InGaZnO₄ (amorphous, low density, 5.53 g/cm³), Ga atom (bonded to 4 O; 3.84 Å from the defect) at interstitial H (charge -1; as a hydroxyl; nearest metals Ga at 2.4 Å, Zn at 2.5 Å, Zn at 2.5 Å, Zn at 2.9 Å and Ga at 3.1 Å) by r2SCAN meta-GGA (remark: such values missed their lab check; a learned potential made the glass; it may ionize in a larger cell; metals trap two of the electrons, and in HSE06 such forms are almost never as stable as charge +1; includes a lasting rearrangement of the glass; the sign means little, as η is near 1) => nuclear quadrupole coupling constant C_Q of ⁷¹Ga 13.1 MHz, quadrupolar asymmetry parameter ηQ 0.91